| compound | space group | system | theory | result |
|---|---|---|---|---|
| Ag2YB2C | I4/mmm | on the lattice of YNi2B2C | PBEsol | average nearest-neighbor distance ⟨dNN⟩ 1.807 Å; Ag-site bond length averaged over the 4 nearest neighbours 2.130 Å |
| HgSrO2 | R-3m | on the lattice of BaHgO2 | PBEsol | average nearest-neighbor distance ⟨dNN⟩ 2.168 Å; Sr-site bond length averaged over the 6 nearest neighbours 2.656 Å |
| Pd | - | +3.38% shear strain between [110] and [001] | PBEsol | average nearest-neighbor distance ⟨dNN⟩ 2.708 Å; minimum distance from Pd to its nearest neighbors 2.708 Å; maximum first-shell bond length around palladium 2.774 Å |
| Sn2AgPd | P-3m1 | on the lattice of PdNiSn2 | PBEsol | average nearest-neighbor distance ⟨dNN⟩ 2.622 Å; Ag-site bond length averaged over the 8 nearest neighbours 2.682 Å |